Calculated properties

| crystal | theory | minimum adsorbate–surface N–Rh distance [Å] | length of the N–H bond in the adsorbed state [Å] |
|---|---|---|---|
| NH2 adsorbed on Rh(111) | rev-vdW-DF2 | 2.06 | 1.02 |